DFT results

Within r2SCAN, Rb₃CaH₅ in P4/mmm is found to have an average volume per atom of 22.8 Å³/atom.

Within r2SCAN, HfNF in Fdd2 is found to have a bulk modulus B_0 of 172 GPa.

rhombohedral YOF in R3̄m was studied in r2SCAN, where its ε_∞ (r2SCAN) equals 3.24.

The (103) surface of BaNi2Ge2 in I4/mmm (no spin) was studied in r2SCAN+rVV10, where its surface formation energy equals 0.91 J m⁻².